According to HSE, Ca2BiInS5 in Cmc2_1 has a lattice constant a of 3.966 Å, a lattice constant b of 17.45 Å, a lattice constant c of 12.26 Å, a density of 4.417 g/cm³, a mean distance to the nearest neighbour of 2.626 Å and a shortest distance from S to its first shell of neighbours of 2.394 Å.